Calculated properties

We ran DFT (PBEsol) on Hf<sub>4</sub>AsN<sub>2</sub>S [P-6m2] and found that its phonon-limited resistivity at 300 K is 28.0 μΩ cm.
We ran mBEEF on Sc<sub>2</sub>LaNS<sub>2</sub> [P-3m1] and found that its density of states within about 0.2 eV of the Fermi level is 0.341 states/eV per atom.
We ran CAM-B3LYP on TlNa<sub>2</sub>KBrCl<sub>3</sub> [Pm] (+1.5% biaxial strain in the (001) plane) and found that its computed band gap is 7.27 eV.
We ran DFT-LDA on AlB2N2P [I-4m2] and found that its volume is 9.1 Å³ per atom.
We ran PET-OMat-S (machine-learned potential) on Be2CuScTe4 [I-42m] (remark: without LO-TO splitting) and found that its highest zone-center phonon is 442 cm⁻¹.
When SnRhHfLi [F-43m] is calculated with DFT (r2SCAN), the electron effective mass is 2.36 electron masses.
We ran GW (G₀W₀@HSE06) on Cs2Na2HgAs2 [R-3m] and found that its computed band gap is 1.70 eV.
When Sn3SiGe4 [Amm2] is calculated with N12, the computed band gap is 0.00 eV.
When Rb<sub>2</sub>AsOF<sub>5</sub> [I4mm] (+0.5% biaxial strain in the (110) plane) is calculated with HISS, the computed smallest direct gap is 6.519 eV.
When Pd<sub>2</sub>La [Fd-3m] is calculated with SevenNet-0 (machine-learned potential) (remark: without LO-TO splitting), the highest zone-center phonon is 223 cm⁻¹.
When palladium ditelluride [P-3m1] is calculated with AM05, the lowest optical phonon at the zone centre (negative if imaginary) is 81.13 cm⁻¹.
When Ag3SbS2Se2 [C2] is calculated with DFT (r2SCAN), the formation energy is -0.18 eV per atom.
When AlZrC<sub>2</sub> [P4/mmm] is calculated with DFT-LDA, the lowest optical phonon at the zone centre (negative if imaginary) is 77.90 cm⁻¹.
We ran DFT (PBEsol) on CoIrMoW [Pmmm] (+2.4% biaxial strain in the (001) plane, other dimensions held) (remark: without LO-TO splitting) and found that its highest zone-center phonon is 200 cm⁻¹.
We ran DFT (r2SCAN) on Sn<sub>2</sub>GeSi [C2] (+2.4% uniaxial strain along [100], other dimensions held) and found that its lowest optical phonon at the zone centre (negative if imaginary) is 60.40 cm⁻¹.
When ZrHfS<sub>3</sub>Se [Pm] is calculated with DFT-LDA (remark: doubtful), the electron effective mass is 0.49 electron masses.
We ran r²SCAN+rVV10 on Y2AuGe [Amm2] and found that its formation energy is -1.01 eV per atom.
We ran hybrid DFT (HSE06) on ScCuIn [P63/mmc] and found that its lowest optical phonon at the zone centre (negative if imaginary) is 38.54 cm⁻¹.
We ran MS1 on GaAlAu<sub>4</sub>Mg<sub>2</sub>Ca<sub>2</sub> [C222] and found that its volume is 21.1 Å³ per atom.
We ran SevenNet-0 (machine-learned potential) on KIF6 [R-3] (remark: doubtful) and found that its formation energy is -1.91 eV per atom.
When defect chalcopyrite cadmium thiogallate is calculated with hybrid DFT (HSE06), the formation energy is -0.82 eV per atom.
When TiRuCu4 [F-43m] is calculated with DFT (PBEsol), the lowest optical phonon at the zone centre (negative if imaginary) is 97.01 cm⁻¹, the electron-phonon coupling constant λ is 0.401 and the electrons' mean free path at 300 K is 2.591 nm.
We ran BEEF-vdW on HfSc<sub>2</sub>N<sub>3</sub> [Immm] and found that its density of states within about 0.2 eV of the Fermi level is 0.186 states/eV per atom.
We ran AM05 on Co<sub>2</sub>TaB<sub>2</sub> [I4/mmm] and found that its volume is 9.4 Å³ per atom.
When Mo2C [P-31m] is calculated with PET-OMAD-S (machine-learned potential), the volume is 12.2 Å³ per atom.
We ran DFT (r2SCAN) on Hg<sub>2</sub>ZnS<sub>3</sub> [Cc] and found that its formation energy is -0.48 eV per atom.
When CuAl [P2<sub>1</sub>/m] is calculated with DFT (r2SCAN), the lattice constant a is 2.819 Å, the lattice constant b is 3.990 Å, the lattice constant c is 4.930 Å, the density is 5.651 g/cm³, the mean distance to the nearest neighbour is 2.476 Å and the β of the conventional cell is 106.4 °. In the lab, CuAl (η, C2/m) shows a density of 5.31 g/cm³.
We ran HSEsol+SOC on Cu<sub>2</sub>InPd<sub>3</sub> [P-3m1] and found that its computed band gap is 0.00 eV.
When B<sub>2</sub>AsSb [R3m] (+1.6% biaxial strain in the (0001) plane) is calculated with DFT (r2SCAN), the strain normal to the (0001) plane is -0.379 %.
When Sn2ZrF8 [C2/m] is calculated with DFT-LDA, the electron effective mass is 1.20 electron masses.
When Ba3Hf2ZrO9 [P-3m1] is calculated with HISS, the computed smallest direct gap is 6.040 eV.
When SrBi2TiO6 [R3] (at 4 GPa) is calculated with r²SCAN+D3(BJ), the lowest optical phonon at the zone centre (negative if imaginary) is 96.17 cm⁻¹, the mean electronic relative permittivity is 5.845, the long-wavelength refractive index (mean over directions) is 2.418 and the birefringence (extraordinary less ordinary index) is -0.165.